| Compound | Space group | Case | Method | Result |
|---|---|---|---|---|
| ZrReSe4 | No. 187 | +2.4% uniaxial strain along [11-20] | LDA | density of states within about 0.2 eV of the Fermi level 0.574 states/eV per atom |
| Co3Ir | Pmm2 | - | PBE | density of states within about 0.2 eV of the Fermi level 1.118 states/eV per atom; spin polarisation near the Fermi level -19.46 %; largest spin moment on one atom 1.779 μB |
| Nb2AuCuSi4 | No. 115 | - | PBE | density of states within about 0.2 eV of the Fermi level 0.183 states/eV per atom |
| TiW2NbSi4 | No. 25 | - | PBE | density of states within about 0.2 eV of the Fermi level 0.422 states/eV per atom |